{"formula": "B2 RuAl", "sg": "Pm-3m", "case": "(110) surface, 6.4 Å film", "xc": "PBE+SOC", "near-Fermi-level density of states (DOS, window half-width ≈ 0.2 eV) [states/eV per atom]": 0.969}
{"formula": "tin silicide (SnSi2)", "sg": "Cm", "xc": "PBEsol", "cell length a [Å]": 15.19, "b-axis lattice constant [Å]": 4.083, "lattice constant c [Å]": 9.780}